Calculated properties

formula	symmetry	functional	energy of formation [eV/atom]
orthorhombic KYTiO4	Pnma	r2SCAN	-3.23
monoclinic Co5Ni3Si4	Pm	PBEsol	-0.57
CaHfIr2	Cmcm	r²SCAN+rVV10	-0.62
monoclinic BiZrF7	P2_1	r2SCAN	-3.38